Formula	Symmetry	Functional	Result
LaInAlGe₂ (lanthanum indium aluminum germanide)	No. 156	PET-OMat-S (machine-learned potential)	shear modulus (Hill average) 28.56 GPa; Young's modulus (Hill average) 73.05 GPa; elastic constant C11 84.70 GPa; elastic constant C12 34.72 GPa; elastic constant C13 41.22 GPa; elastic constant C33 93.28 GPa
CdPbN₂ (cadmium lead nitride)	No. 122	DFT-PBEsol	shear modulus (Hill average) 36.71 GPa; Young's modulus (Hill average) 98.99 GPa; elastic constant C11 133.4 GPa; elastic constant C12 97.10 GPa; elastic constant C13 95.80 GPa; elastic constant C33 134.4 GPa
Ga₂Li₂SeS₃	No. 5	SevenNet-l3i5+D3(BJ) (machine-learned potential)	shear modulus (Hill average) 18.84 GPa; Young's modulus (Hill average) 49.74 GPa; highest zone-centre vibration of the computed cell 403.8 cm⁻¹; energy of mixing from LiGaS2 and LiGaSe2 in the I-42d structure 2.698 meV/atom; Poisson's ratio (Hill average) 0.320; longitudinal speed of sound in a polycrystal 4.587 km/s
InGa₂AlSb₄ (indium gallium aluminum antimonide)	No. 160	DFT-PBEsol	shear modulus (Hill average) 26.05 GPa; Young's modulus (Hill average) 66.40 GPa; elastic constant C11 86.72 GPa; elastic constant C12 32.50 GPa; elastic constant C13 26.94 GPa; elastic constant C33 95.73 GPa
Mg₂CdHgTe₄ (magnesium cadmium mercury telluride)	No. 6	MACE-MPA-0 (machine-learned potential)	shear modulus (Hill average) 8.99 GPa; Young's modulus (Hill average) 23.39 GPa; highest zone-centre vibration of the computed cell 238.5 cm⁻¹; energy of mixing from MgCdTe2 and MgHgTe2 in the Amm2 structure -1.165 meV/atom; Poisson's ratio (Hill average) 0.301; longitudinal speed of sound in a polycrystal 2.533 km/s
AgLiAl₂Se₄ (silver lithium aluminum selenide)	No. 82	SOGGA	shear modulus (Hill average) 17.05 GPa; Young's modulus (Hill average) 45.92 GPa; elastic constant C11 66.58 GPa; elastic constant C12 40.41 GPa; elastic constant C13 43.53 GPa; elastic constant C33 60.71 GPa
BaHfAs2O8	C2/m	SevenNet-0+D3(BJ) (machine-learned potential)	shear modulus (Hill average) 30.03 GPa; Young's modulus (Hill average) 74.31 GPa; Poisson's ratio (Hill average) 0.237; longitudinal speed of sound in a polycrystal 4.119 km/s; transverse speed of sound in a polycrystal 2.417 km/s; elastic Debye temperature 316.7 K
GaCdAsSe	No. 160	PET-OMat-S+D3(BJ) (machine-learned potential)	shear modulus (Hill average) 24.82 GPa; Young's modulus (Hill average) 64.88 GPa; elastic constant C11 89.13 GPa; elastic constant C12 35.35 GPa; elastic constant C13 36.22 GPa; elastic constant C33 114.2 GPa
Ga₂Cs₂Br₅Cl	No. 1	DFT-PBEsol	shear modulus (Hill average) 2.62 GPa; Young's modulus (Hill average) 7.01 GPa; highest zone-centre vibration of the computed cell 324.9 cm⁻¹; Poisson's ratio (Hill average) 0.339; longitudinal speed of sound in a polycrystal 1.703 km/s; transverse speed of sound in a polycrystal 0.841 km/s
intermetallic Ir₇Ga	No. 225	PET-OMat-S (machine-learned potential)	shear modulus (Hill average) 164.1 GPa; Young's modulus (Hill average) 418.2 GPa; elastic constant C11 463.9 GPa; elastic constant C12 231.9 GPa; elastic constant C44 206.9 GPa; Poisson's ratio (Hill average) 0.275
In₄Ga₂N₃As₃	No. 25	DFT-PBEsol	shear modulus (Hill average) 35.40 GPa; Young's modulus (Hill average) 93.92 GPa; Poisson's ratio (Hill average) 0.327; Vickers hardness (empirical estimate) 5.346 GPa; longitudinal speed of sound in a polycrystal 4.725 km/s; transverse speed of sound in a polycrystal 2.399 km/s
Co₂CdGe₂ (cobalt cadmium germanide)	No. 164	SevenNet-l3i5 (machine-learned potential)	shear modulus (Hill average) 36.70 GPa; Young's modulus (Hill average) 100.1 GPa; elastic constant C11 157.3 GPa; elastic constant C12 96.11 GPa; elastic constant C13 71.35 GPa; elastic constant C33 344.2 GPa
MgYIr2Ga2	P-3m1	MACE-MPA-0 (machine-learned potential)	shear modulus (Hill average) 38.66 GPa; Young's modulus (Hill average) 102.3 GPa; elastic constant C11 190.4 GPa; elastic constant C12 106.2 GPa; elastic constant C13 58.96 GPa; elastic constant C33 103.3 GPa
Sr2CdBiSb	Cmc21	PET-OMat-S (machine-learned potential)	shear modulus (Hill average) 16.16 GPa; Young's modulus (Hill average) 40.45 GPa; Poisson's ratio (Hill average) 0.252; longitudinal speed of sound in a polycrystal 2.893 km/s; transverse speed of sound in a polycrystal 1.666 km/s; elastic Debye temperature 167.9 K
TaW2Mo	C2/m	SevenNet-l3i5 (machine-learned potential)	shear modulus (Hill average) 73.63 GPa; Young's modulus (Hill average) 203.0 GPa; Poisson's ratio (Hill average) 0.379; longitudinal speed of sound in a polycrystal 4.816 km/s; transverse speed of sound in a polycrystal 2.128 km/s; elastic Debye temperature 281.1 K
intermetallic Ru₂PtIn	No. 139	PET-MAD-S 1.6 (machine-learned potential)	shear modulus (Hill average) 80.04 GPa; Young's modulus (Hill average) 212.4 GPa; elastic constant C11 292.4 GPa; elastic constant C12 151.1 GPa; elastic constant C13 168.3 GPa; elastic constant C33 280.6 GPa
BaSrCa₂Ge₂ (barium strontium calcium germanide)	No. 31	DFT-PBEsol	shear modulus (Hill average) 21.12 GPa; Young's modulus (Hill average) 52.48 GPa; Poisson's ratio (Hill average) 0.243; longitudinal speed of sound in a polycrystal 3.926 km/s; transverse speed of sound in a polycrystal 2.288 km/s
Cs2Zn2AsSb	P-6m2	GAM	shear modulus (Hill average) 13.32 GPa; Young's modulus (Hill average) 32.79 GPa; elastic constant C11 48.97 GPa; elastic constant C12 15.99 GPa; elastic constant C13 6.08 GPa; elastic constant C33 34.11 GPa
Ga3Al2AsN2P2	Cm	PET-OMAD-S (machine-learned potential)	shear modulus (Hill average) 56.46 GPa; Young's modulus (Hill average) 143.5 GPa; Poisson's ratio (Hill average) 0.271; Vickers hardness (empirical estimate) 8.525 GPa; longitudinal speed of sound in a polycrystal 6.427 km/s; transverse speed of sound in a polycrystal 3.602 km/s
WRb₃O₃F₃	No. 146	DFT-PBEsol	shear modulus (Hill average) 12.78 GPa; Young's modulus (Hill average) 33.89 GPa; elastic constant C11 55.31 GPa; elastic constant C12 30.20 GPa; elastic constant C13 24.79 GPa
intermetallic TiAuGa	No. 216	MACE-MPA-0 (machine-learned potential)	shear modulus (Hill average) 15.40 GPa; Young's modulus (Hill average) 44.04 GPa; elastic constant C11 122.3 GPa; elastic constant C12 96.68 GPa; elastic constant C44 17.43 GPa; Poisson's ratio (Hill average) 0.430
FeRhF6	R-3	DFT (r2SCAN)	shear modulus (Hill average) 37.12 GPa; Young's modulus (Hill average) 85.58 GPa; elastic constant C11 78.30 GPa; elastic constant C12 -4.64 GPa; elastic constant C13 38.27 GPa; elastic constant C33 107.8 GPa
intermetallic Rh₂InSn	No. 123	PET-OMAD-S (machine-learned potential)	shear modulus (Hill average) 50.09 GPa; Young's modulus (Hill average) 136.0 GPa; elastic constant C11 220.4 GPa; elastic constant C12 121.2 GPa; elastic constant C13 138.9 GPa; elastic constant C33 192.1 GPa
Nb2AgC	R-3m	SevenNet-0 (machine-learned potential)	shear modulus (Hill average) 42.64 GPa; Young's modulus (Hill average) 115.3 GPa; elastic constant C11 198.3 GPa; elastic constant C12 84.71 GPa; elastic constant C13 104.7 GPa; elastic constant C33 187.0 GPa
Ag₃InGa₂Te₆ (silver indium gallium telluride)	No. 5	SevenNet-0 (machine-learned potential)	shear modulus (Hill average) 10.73 GPa; Young's modulus (Hill average) 29.36 GPa; highest zone-centre vibration of the computed cell 179.6 cm⁻¹; energy of mixing from AgGaTe2 and AgInTe2 in the P-4m2 structure 0.133 meV/atom; Poisson's ratio (Hill average) 0.368; longitudinal speed of sound in a polycrystal 3.015 km/s
InGa3Te3S	P3m1	rVV10	shear modulus (Hill average) 14.56 GPa; Young's modulus (Hill average) 37.10 GPa; elastic constant C11 65.93 GPa; elastic constant C12 18.40 GPa; elastic constant C13 12.83 GPa
Na₂PtP₂ (sodium platinum phosphide)	No. 63	PET-OMAD-S (machine-learned potential)	shear modulus (Hill average) 10.74 GPa; Young's modulus (Hill average) 28.63 GPa; Poisson's ratio (Hill average) 0.333; longitudinal speed of sound in a polycrystal 2.980 km/s; transverse speed of sound in a polycrystal 1.490 km/s; elastic Debye temperature 180.9 K
Cu2ZnI4	P-42m	PET-OMat-S+D3(BJ) (machine-learned potential)	shear modulus (Hill average) 13.13 GPa; Young's modulus (Hill average) 34.39 GPa; elastic constant C11 40.33 GPa; elastic constant C12 24.21 GPa; elastic constant C13 25.88 GPa; elastic constant C33 38.97 GPa
NaLiSeO4	I-4	DFT-PBEsol	shear modulus (Hill average) 10.62 GPa; Young's modulus (Hill average) 28.70 GPa; elastic constant C11 50.24 GPa; elastic constant C12 26.35 GPa; elastic constant C13 26.90 GPa
Ba₂AlGa₃O₈ (barium aluminum gallium oxide)	No. 1	MACE-MPA-0 (machine-learned potential)	shear modulus (Hill average) 34.75 GPa; Young's modulus (Hill average) 90.10 GPa; highest zone-centre vibration of the computed cell 815.0 cm⁻¹; energy of mixing from BaAl2O4 and BaGa2O4 in the Ama2 structure 1.195 meV/atom; Poisson's ratio (Hill average) 0.296; longitudinal speed of sound in a polycrystal 5.080 km/s
ScY₅Se₃S₃	No. 8	PET-OMat-S (machine-learned potential)	shear modulus (Hill average) 46.87 GPa; Young's modulus (Hill average) 118.0 GPa; highest zone-centre vibration of the computed cell 315.8 cm⁻¹; energy of mixing from Sc2SeS and Y2SeS in the R3m structure 14.52 meV/atom; Poisson's ratio (Hill average) 0.259; longitudinal speed of sound in a polycrystal 5.302 km/s
W₄VN₅ (tungsten vanadium nitride)	No. 187	MACE-MPA-0 (machine-learned potential)	shear modulus (Hill average) 194.5 GPa; Young's modulus (Hill average) 508.7 GPa; elastic constant C11 746.0 GPa; elastic constant C12 379.6 GPa; elastic constant C13 229.2 GPa; elastic constant C33 804.5 GPa